With r2SCAN, we obtain for BAl2P2As in Imm2 a hole mass (harmonic mean over directions) of 0.285 m_e.